Computed values

At the PET-OMATPES scaled to r2SCAN, in a cluster expansion on structures that the potential relaxed and DFT didn't level, ScNi4In (F-43m) (pair: In Sc) shows a disordering temperature T_dis (DFT-scaled MLIP-CE) of 3640 K, a complete disordering temperature (MLIP-based cluster expansion, scaled to DFT) of 3720 K, a degree of antisite disorder at T = 1000 K from an ML-potential cluster expansion rescaled to DFT of 0.0 % and an ordering energy from an MLIP-based cluster expansion, scaled to DFT of 69 meV atom⁻¹.
According to PET-MAD scaled to r2SCAN+rVV10, in a cluster expansion on structures that the potential relaxed and DFT didn't, Ga2GeTe (I-42d) (pair: Ge Te) has a disordering temperature T_dis (DFT-scaled MLIP-CE) of 1060 K, a complete disordering temperature (MLIP-based cluster expansion, scaled to DFT) of 1080 K, a degree of antisite disorder at T = 1000 K from an ML-potential cluster expansion rescaled to DFT of 4.2 % and an ordering energy from an MLIP-based cluster expansion, scaled to DFT of 67 meV atom⁻¹.